formula; symmetry; system; method; result
Al2CaGe2O8; P-3; -; r2SCAN; heat of formation -2.66 eV atom⁻¹
AgF8LaSr2; I4/mmm; lattice parameters set to Ca2LaAgF8 values; r2SCAN; "lowest ω_opt(Γ) (< 0 if imaginary) 97.62 1/cm; relative permittivity εr (electronic contribution, averaged over directions) 2.458; mean long-wavelength refractive index 1.568; birefringence Δn (ne − no) 0.002"
Ni3PdSi4; Amm2; -; r2SCAN; maximum distance from Si to its first-shell neighbors 2.896 Å
Ba2CaAl; P4mm; -; MACE-MPA-0 (machine-learned potential); mean atomic volume 43.0 A^3/atom